Task: estimate the PET-MAD-S 1.6 (machine-learned potential) result for InSnSb (indium tin antimonide) in P6_3mc, No. 186.
Answer: formation energy per atom 0.02 eV/atom

Task: estimate the DFT-PBEsol result for InVO4 (indium vanadium oxide) in I4_1/amd, No. 141.
Answer: formation energy per atom -2.03 eV/atom

Q: What does RPA@r2SCAN give for TaWTi2C4 (tantalum tungsten titanium carbide) in R3m, No. 160?
A: The formation energy per atom is -0.64 eV/atom.

Task: estimate the SevenNet-l3i5 (machine-learned potential) result for MoW3 intermetallic in Immm, No. 71.
Answer: formation energy per atom -0.02 eV/atom

Q: What does N12 give for NbMnTe4 (niobium manganese telluride) in P2/m, No. 10 (remark: doubtful: it includes the strain energy of another functional's geometry)?
A: The formation energy per atom is -0.20 eV/atom.

Q: What does PET-MAD-S 1.6 (machine-learned potential) give for TiZrGe2Si2 in F222?
A: The formation energy per atom is -0.45 eV/atom.

Task: estimate the r2SCAN+D3(BJ)-ATM result for Sr2Au2MgO2Se2 in I4/mmm, No. 139.
Answer: formation energy per atom -1.76 eV/atom

Task: estimate the DFT-PBEsol result for Zr2Al3Ge (zirconium aluminum germanide) in Pmm2, No. 25.
Answer: formation energy per atom -0.39 eV/atom